Calculated properties

crystal & case & method & remark & result \\
\hline
α-cristobalite SiO2(101) with 4.9 single silanols per nm² & O atom (in C6H15HfO3; bonded to C and Hf; one of 3 alike) of the adsorbed product of the step O-H* + Hf(OEt)4 → O-Hf(OEt)3* + EtOH, coverage 0.61 per nm² & r2SCAN ΔSCF on r2SCAN+rVV10 geometries & its lab check passed, but had no case like this; the product may have lower forms & core-level O 1s binding energy (from the vacuum level of the adsorbate-free surface, calibrated to one measured line) 536.62 eV; core-level O 1s binding-energy shift (relative to the substrate's own line) -1.35 eV; initial-state part of the O 1s shift (relative to the substrate's own line) -0.83 eV; final-state (screening) part of the O 1s shift (relative to the substrate's own line) -0.52 eV \\
hydroxyl-covered (0001) face of alpha-Al₂O₃ bearing 15.3 bridged OH groups per square nanometre & surface O atom (bonded to 2 Al, and to Hf of the adsorbate; accepting an H bond from O; level with the adsorbate-free surface's top heavy atom) beside the adsorbed product of the step O-H* + Hf(NEtMe)4 → O-Hf(NEtMe)3* + HNEtMe, adsorbed at an areal density of 0.73/nm² & r2SCAN ΔSCF on r2SCAN+rVV10 geometries & its lab check passed, but had no case like this; the product may have lower forms & core-level O 1s binding energy (from the vacuum level of the adsorbate-free surface, calibrated to one measured line) 533.32 eV; core-level O 1s binding-energy shift (relative to the substrate's own line) -0.92 eV; initial-state part of the O 1s shift (relative to the substrate's own line) -0.77 eV; final-state (screening) part of the O 1s shift (relative to the substrate's own line) -0.15 eV \\
bare monoclinic HfO2(001) & surface O atom (bonded to 4 Hf; 2.8 Å below the adsorbate-free surface's top heavy atom) beside reacted acetic acid (split into C2H3O (on Hf and O) and OH (on Hf)), coverage 0.95 per nm² & PBEsol ΔSCF on r2SCAN+rVV10 geometries & its lab check passed, but had no case like this; the surface is metastable, as it has a lower form; other products may be lower & core-level O 1s binding energy (from the vacuum level of the adsorbate-free surface, calibrated to one measured line) 536.40 eV; core-level O 1s binding-energy shift (relative to the substrate's own line) 0.22 eV \\
pristine am-InGaZnO₄ surface & O atom (bonded to C; one of 5 alike) of intact adsorbed dicobalt hexacarbonyl tert-butylacetylene, adsorbed at an areal density of 0.86/nm² & HSE06 ΔSCF on r2SCAN+rVV10 geometries & its lab check passed, but had no case like this; one small patch, and a learned potential made the glass; less sure, as electrons probably drifted into a level that the hole pulls down & core-level O 1s binding energy (from the vacuum level of the adsorbate-free surface, calibrated to one measured line) 539.44 eV; core-level O 1s binding-energy shift (relative to the substrate's own line) 3.39 eV \\
bare Ru(0001) slab & O atom (bonded to 3 Ru of the surface; one of 2 alike) of reacted O2 (split into 2 × O (on Ru)), adsorbed at an areal density of 0.99/nm² & RPBE ΔSCF on r2SCAN+rVV10 geometries & other products may be lower & core-level O 1s binding energy (from the Fermi level, calibrated to one measured line) 530.27 eV \\
bare Ir(111) slab & O atom (bonded to C, and to Ir of the surface) of intact adsorbed acetic acid, adsorbed at an areal density of 0.98/nm² & r2SCAN ΔSCF on r2SCAN+rVV10 geometries & - & core-level O 1s binding energy (from the Fermi level, calibrated to one measured line) 532.14 eV \\
bare TiO₂ rutile (110) surface & - & r2SCAN ΔSCF on r2SCAN+rVV10 geometries & - & core-level O 1s binding energy (interior line, about 4 Å deep, from the vacuum level, calibrated to one measured line) 536.06 eV \\